DFT results

formula  symmetry  method  result
CrNi5Zn4  P4/mmm  DFT (r2SCAN)  principal EFG component Vzz at the Cr site -0.78 ×10²¹ V/m²; Cr quadrupolar asymmetry parameter ηQ 0.00; Cr quadrupolar coupling magnitude 2.82 MHz; frequency of the uppermost Cr NQR line 1.41 MHz
ScAgCaSe3  No. 63  DFT (r2SCAN)  calculated minimum direct energy gap 1.38 eV
Sn3Ga2Sr3  No. 63  DFT (r2SCAN)  g(EF) 0.27 per eV per atom
CoLi3Na3Cl8  No. 166  r²SCAN+U  calculated minimum direct energy gap 3.44 eV
PuScCdO6  No. 163  r²SCAN+U  unsigned on-site spin magnetic moment (Pu, w/ SOC) 1.12 μB; total spin mag. moment incl. SO coupling 0.96 μB per formula unit
C14H14BrNO4  No. 4  r²SCAN + SOC  band gap Eg including spin-orbit coupling (r2SCAN) 2.40 eV
Re3Tl2S6  No. 15  DFT (r2SCAN)  normalized first moment of the occupied S 3p projected density of states about the VBM -3.48 eV
V5Cr4Co  P4/mmm  DFT (r2SCAN)  ΔEf -0.02 eV atom⁻¹